First-principles data

When the Se–Au pair (neutral atoms, isolated) (lowest state found, head-on (180° c.m. scattering), c.m. energies) is calculated with scalar-relativistic ωB97M-V (remark: not checked against measurements), the minimum internuclear distance at a collision energy of 1000 eV is 0.692 Å and the minimum internuclear distance at a collision energy of 3000 eV is 0.509 Å.
We ran scalar-relativistic PBE0 on the Y–Ru pair (neutral atoms, isolated) (lowest state found, head-on (180° c.m. scattering), c.m. energies) (remark: not checked against measurements) and found that its minimum internuclear distance at a collision energy of 1000 eV is 0.665 Å and its minimum internuclear distance at a collision energy of 3000 eV is 0.4724 Å.
When an isolated pair of neutral C and Rh atoms (lowest electronic state found, head-on collision, by centre-of-mass energy) is calculated with scalar-relativistic r2SCAN (remark: not checked against measurements), the minimum internuclear distance at a collision energy of 1000 eV is 0.4053 Å and the minimum internuclear distance at a collision energy of 3000 eV is 0.2617 Å.
When the Cr–Cs pair (neutral atoms, isolated) (lowest state found, head-on (180° c.m. scattering), c.m. energies) is calculated with scalar-relativistic r2SCAN (remark: not checked against measurements), the minimum internuclear distance at a collision energy of 1000 eV is 0.618 Å and the minimum internuclear distance at a collision energy of 3000 eV is 0.4412 Å.
We ran scalar-relativistic r2SCAN on the Mo–Sb pair (neutral atoms, isolated) (lowest state found, head-on (180° c.m. scattering), c.m. energies) (remark: not checked against measurements) and found that its minimum internuclear distance at a collision energy of 1 eV is 2.028 Å, its minimum internuclear distance at a collision energy of 3 eV is 1.934 Å, its minimum internuclear distance at a collision energy of 10 eV is 1.756 Å, its minimum internuclear distance at a collision energy of 30 eV is 1.526 Å, its minimum internuclear distance at a collision energy of 100 eV is 1.225 Å and its minimum internuclear distance at a collision energy of 300 eV is 0.954 Å.
We ran scalar-relativistic ωB97M-V on an isolated pair of neutral Sb and Cs atoms (lowest electronic state found, head-on collision, by centre-of-mass energy) (remark: not checked against measurements) and found that its minimum internuclear distance at a collision energy of 1000 eV is 0.748 Å and its minimum internuclear distance at a collision energy of 3000 eV is 0.536 Å.
When the Ne–Ba pair (neutral atoms, isolated) (lowest state found, head-on (180° c.m. scattering), c.m. energies) is calculated with scalar-relativistic r2SCAN (remark: not checked against measurements), the minimum internuclear distance at a collision energy of 1000 eV is 0.510 Å.
When an isolated pair of neutral Be and Y atoms (lowest electronic state found, head-on collision, by centre-of-mass energy) is calculated with scalar-relativistic MP2 (remark: not checked against measurements), the minimum internuclear distance at a collision energy of 1 eV is 2.081 Å, the minimum internuclear distance at a collision energy of 30 eV is 1.063 Å, the minimum internuclear distance at a collision energy of 100 eV is 0.781 Å, the minimum internuclear distance at a collision energy of 300 eV is 0.543 Å, the minimum internuclear distance at a collision energy of 1000 eV is 0.3471 Å and the minimum internuclear distance at a collision energy of 3000 eV is 0.2035 Å.
We ran scalar-relativistic ωB97M-V on the Ti–Cr pair (neutral atoms, isolated) (lowest state found, head-on (180° c.m. scattering), c.m. energies) (remark: not checked against measurements) and found that its minimum internuclear distance at a collision energy of 1000 eV is 0.500 Å and its minimum internuclear distance at a collision energy of 3000 eV is 0.3343 Å.
We ran scalar-relativistic CCSD(T) on the Zr–Cs pair (neutral atoms, isolated) (lowest state found, head-on (180° c.m. scattering), c.m. energies) (remark: not checked against measurements) and found that its minimum internuclear distance at a collision energy of 10 eV is 1.910 Å, its minimum internuclear distance at a collision energy of 30 eV is 1.615 Å, its minimum internuclear distance at a collision energy of 100 eV is 1.282 Å, its minimum internuclear distance at a collision energy of 300 eV is 0.983 Å, its minimum internuclear distance at a collision energy of 1000 eV is 0.710 Å and its minimum internuclear distance at a collision energy of 3000 eV is 0.506 Å.
We ran scalar-relativistic ωB97M-V on the H–S pair (neutral atoms, isolated) (lowest state found, head-on (180° c.m. scattering), c.m. energies) (remark: not checked against measurements) and found that its minimum internuclear distance at a collision energy of 1 eV is 0.934 Å, its minimum internuclear distance at a collision energy of 3 eV is 0.884 Å, its minimum internuclear distance at a collision energy of 10 eV is 0.772 Å, its minimum internuclear distance at a collision energy of 30 eV is 0.617 Å, its minimum internuclear distance at a collision energy of 100 eV is 0.4105 Å and its minimum internuclear distance at a collision energy of 300 eV is 0.2358 Å.
When an isolated pair of neutral Si and V atoms (lowest electronic state found, head-on collision, by centre-of-mass energy) is calculated with scalar-relativistic Hartree-Fock (remark: not checked against measurements), the minimum internuclear distance at a collision energy of 1 eV is 1.985 Å, the minimum internuclear distance at a collision energy of 3 eV is 1.775 Å, the minimum internuclear distance at a collision energy of 10 eV is 1.476 Å, the minimum internuclear distance at a collision energy of 30 eV is 1.202 Å, the minimum internuclear distance at a collision energy of 100 eV is 0.925 Å and the minimum internuclear distance at a collision energy of 300 eV is 0.677 Å.
When the Na–Al pair (neutral atoms, isolated) (lowest state found, head-on (180° c.m. scattering), c.m. energies) is calculated with scalar-relativistic ωB97M-V (remark: not checked against measurements), the minimum internuclear distance at a collision energy of 1 eV is 2.114 Å, the minimum internuclear distance at a collision energy of 3 eV is 1.807 Å, the minimum internuclear distance at a collision energy of 10 eV is 1.372 Å, the minimum internuclear distance at a collision energy of 30 eV is 1.050 Å, the minimum internuclear distance at a collision energy of 100 eV is 0.788 Å and the minimum internuclear distance at a collision energy of 300 eV is 0.568 Å.
When the Ar–Os pair (neutral atoms, isolated) (lowest state found, head-on (180° c.m. scattering), c.m. energies) is calculated with scalar-relativistic PBE0 (remark: not checked against measurements; lacks spin-orbit coupling, which matters here), the minimum internuclear distance at a collision energy of 1 eV is 2.280 Å, the minimum internuclear distance at a collision energy of 3 eV is 1.934 Å, the minimum internuclear distance at a collision energy of 10 eV is 1.622 Å, the minimum internuclear distance at a collision energy of 30 eV is 1.354 Å and the minimum internuclear distance at a collision energy of 100 eV is 1.074 Å.
We ran scalar-relativistic r2SCAN on the Zn–Cs pair (neutral atoms, isolated) (lowest state found, head-on (180° c.m. scattering), c.m. energies) (remark: not checked against measurements) and found that its minimum internuclear distance at a collision energy of 1000 eV is 0.650 Å and its minimum internuclear distance at a collision energy of 3000 eV is 0.4626 Å.
When the Ne–Hf pair (neutral atoms, isolated) (lowest state found, head-on (180° c.m. scattering), c.m. energies) is calculated with scalar-relativistic CCSD(T) (remark: not checked against measurements), the minimum internuclear distance at a collision energy of 1000 eV is 0.507 Å and the minimum internuclear distance at a collision energy of 3000 eV is 0.3474 Å.
We ran scalar-relativistic MP2 on the Ni–W pair (neutral atoms, isolated) (lowest state found, head-on (180° c.m. scattering), c.m. energies) (remark: not checked against measurements; lacks spin-orbit coupling, which matters here; far from CCSD(T), as second order isn't enough) and found that its minimum internuclear distance at a collision energy of 10 eV is 1.432 Å.
When the Ba–La pair (neutral atoms, isolated) (lowest state found, head-on (180° c.m. scattering), c.m. energies) is calculated with scalar-relativistic MP2 (remark: not checked against measurements), the minimum internuclear distance at a collision energy of 1 eV is 2.485 Å, the minimum internuclear distance at a collision energy of 3 eV is 2.283 Å, the minimum internuclear distance at a collision energy of 10 eV is 2.006 Å, the minimum internuclear distance at a collision energy of 30 eV is 1.715 Å, the minimum internuclear distance at a collision energy of 100 eV is 1.370 Å and the minimum internuclear distance at a collision energy of 300 eV is 1.041 Å.
When the In–Cs pair (neutral atoms, isolated) (lowest state found, head-on (180° c.m. scattering), c.m. energies) is calculated with scalar-relativistic CCSD(T) (remark: not checked against measurements), the minimum internuclear distance at a collision energy of 1 eV is 2.593 Å, the minimum internuclear distance at a collision energy of 3 eV is 2.321 Å, the minimum internuclear distance at a collision energy of 10 eV is 1.962 Å, the minimum internuclear distance at a collision energy of 30 eV is 1.626 Å, the minimum internuclear distance at a collision energy of 100 eV is 1.280 Å and the minimum internuclear distance at a collision energy of 300 eV is 1.010 Å.
We ran scalar-relativistic MP2 on the V–Br pair (neutral atoms, isolated) (lowest state found, head-on (180° c.m. scattering), c.m. energies) (remark: not checked against measurements) and found that its minimum internuclear distance at a collision energy of 30 eV is 1.301 Å, its minimum internuclear distance at a collision energy of 100 eV is 1.031 Å, its minimum internuclear distance at a collision energy of 300 eV is 0.794 Å and its minimum internuclear distance at a collision energy of 1000 eV is 0.550 Å.
When the Na–K pair (neutral atoms, isolated) (lowest state found, head-on (180° c.m. scattering), c.m. energies) is calculated with scalar-relativistic CCSD(T) (remark: not checked against measurements), the minimum internuclear distance at a collision energy of 1 eV is 2.143 Å, the minimum internuclear distance at a collision energy of 3 eV is 1.832 Å, the minimum internuclear distance at a collision energy of 10 eV is 1.498 Å, the minimum internuclear distance at a collision energy of 30 eV is 1.205 Å, the minimum internuclear distance at a collision energy of 100 eV is 0.856 Å and the minimum internuclear distance at a collision energy of 300 eV is 0.609 Å.
When the Fe–Se pair (neutral atoms, isolated) (lowest state found, head-on (180° c.m. scattering), c.m. energies) is calculated with scalar-relativistic Hartree-Fock (remark: not checked against measurements), the minimum internuclear distance at a collision energy of 1 eV is 1.872 Å, the minimum internuclear distance at a collision energy of 3 eV is 1.754 Å, the minimum internuclear distance at a collision energy of 10 eV is 1.533 Å, the minimum internuclear distance at a collision energy of 30 eV is 1.293 Å, the minimum internuclear distance at a collision energy of 100 eV is 1.020 Å and the minimum internuclear distance at a collision energy of 300 eV is 0.792 Å.
We ran scalar-relativistic LDA on the H–Rh pair (neutral atoms, isolated) (lowest state found, head-on (180° c.m. scattering), c.m. energies) (remark: not checked against measurements) and found that its minimum internuclear distance at a collision energy of 1 eV is 1.045 Å, its minimum internuclear distance at a collision energy of 3 eV is 0.988 Å, its minimum internuclear distance at a collision energy of 10 eV is 0.863 Å, its minimum internuclear distance at a collision energy of 30 eV is 0.701 Å, its minimum internuclear distance at a collision energy of 100 eV is 0.508 Å and its minimum internuclear distance at a collision energy of 300 eV is 0.343 Å.
When an isolated pair of neutral Ni and Ta atoms (lowest electronic state found, head-on collision, by centre-of-mass energy) is calculated with scalar-relativistic Hartree-Fock (remark: not checked against measurements; lacks spin-orbit coupling, which matters here), the minimum internuclear distance at a collision energy of 3 eV is 1.999 Å, the minimum internuclear distance at a collision energy of 10 eV is 1.629 Å, the minimum internuclear distance at a collision energy of 30 eV is 1.322 Å and the minimum internuclear distance at a collision energy of 100 eV is 1.062 Å.